Simulation summary

Formula	Space group	Method	Result
C<sub>8</sub>H<sub>24</sub>Ge<sub>4</sub>MnN<sub>2</sub>S<sub>10</sub>	I-4	r²SCAN+rVV10	shear modulus 9.2 GPa; Young's modulus 23.5 GPa; Poisson ratio 0.28; density 2.15 g/cm³; hydrostatic bulk modulus 18.1 GPa; universal anisotropy index 0.80
Pd<sub>2</sub>BaS<sub>4</sub>	P2<sub>1</sub>/m	r²SCAN shifted to the HSE06 gap	refractive index at 589 nm (nearly perpendicular to the ab plane) 3.43; refractive index at 589 nm (along b) 3.55; refractive index at 589 nm (at 10° from a) 3.88
In<sub>5</sub>Ba<sub>2</sub>Ge<sub>3</sub>	P-4m2	DFT (r2SCAN)	resistivity times mean free path along worst axis 240 ×10⁻¹⁶ Ω m²
Sc2Au3Zn	P-3m1	DFT (r2SCAN)	states at the Fermi level 0.48 per eV per atom
C<sub>12</sub>H<sub>12</sub>N<sub>2</sub>O<sub>2</sub>S<sub>2</sub>	P-1	r²SCAN+rVV10	mean Bader basin volume (C) 8.9 Å³; mean Bader basin volume (H) 6.2 Å³; mean Bader basin volume (O) 16.5 Å³; mean Bader basin volume (N) 13.1 Å³; mean Bader basin volume (S) 25.4 Å³
Ba(PF6)Cl	R3m	DFT (r2SCAN)	volume 18 Å³ per atom
Ba2Pd6ZnSn	C2/m	DFT (r2SCAN)	electrons per atom (filled shells, Sn 5s) 1.5; band centre from the Fermi level (filled shells, Sn 5s) -7.83 eV; electrons per atom (filled shells, Sn 5p) 2.9; band centre from the Fermi level (filled shells, Sn 5p) -2.92 eV
Ba2AgIn3	Cm	DFT (r2SCAN)	magnetisation 0.022 T; spin polarisation at Fermi level 15 %
Mg4Mo2O9	C2/c	r²SCAN+U	energy above hull 41 meV/atom; density 4.51 g/cm³
Ti<sub>6</sub>ON<sub>2</sub>	P-31m	DFT (r2SCAN)	formation energy -1.6 eV per atom
BiAlRuO6	P42nm	hybrid DFT (HSE06)	calculated least direct gap 1.44 eV
Ag<sub>3</sub>Gd<sub>2</sub>RbTe<sub>5</sub>	Cmcm	r²SCAN+rVV10	field gradient Vzz (Rb) 1.07 ×10²¹ V/m²; field gradient's asymmetry (Rb) 0.82; quadrupole coupling size (Rb) 3.46 MHz; highest NQR line (Rb) 1.91 MHz; field gradient Vzz (Gd) -5.42 ×10²¹ V/m²; field gradient's asymmetry (Gd) 0.40